Simulation summary

Task: estimate the optB88-vdW result for monoclinic LaAuO<sub>3</sub> (No. 11).
Answer: directionally averaged hole effective mass (harmonic mean) 2.100 m₀

Task: estimate the OFR2 result for rhombohedral SrRuHgH<sub>6</sub> (No. 160).
Answer: directionally averaged hole effective mass (harmonic mean) 3.850 m₀